compound; space group; case; functional; remark; result
orthorhombic GdScO3; -; -; HSE06; -; magnetic moment per atom 1.4 Bohr magnetons per atom
Al2 Co16 Nb5 Ti1; Fmmm; -; r2SCAN; doubtful: the average over energy may be far from the value at the Fermi level itself, and can even change the other way; DOS within ~0.4 eV of E_F 0.693 states/eV per atom
Ti3IrO; Cmcm; Ru substituting for Ir, 1 in 6; HSE06; -; ΔE_sub 0.6 eV
As2 Ba1 Cd1 Sr1(100) slab; Cmc21; 4.5 Å film; HSEsol; doubtful: it includes the strain energy of another functional's geometry; surface energy 0.7 J/m²
TaPd8; I4/mmm; -; EAM (force field); -; "VRH shear modulus G 33.01 GPa; polycrystalline Young's modulus (Hill) 93.00 GPa; elastic constant C11 227.4 GPa; elastic constant C12 108.0 GPa; elastic constant C13 168.5 GPa; elastic constant C33 195.6 GPa"
ordered Hf0.5Ti0.5SeTe; P-3m1; -; LDA; -; DOS within ~0.4 eV of E_F 0.519 states/eV per atom
ordered W0.75Mo0.25SSe0.5Te0.5; P3m1; point defect V_S⁰ (site 4 of 4), 36-atom cell; r2SCAN; -; computed gap between the highest occupied and lowest unoccupied levels 0.019 eV
Hg3 Te7 Zn4; Cm; point defect Ga_Zn (site 3 of 4), 12.5% Ga; r2SCAN; -; "computed largest spacing between adjacent energy levels near the Fermi level 0.361 eV; computed gap between the highest occupied and lowest unoccupied levels 0.000 eV"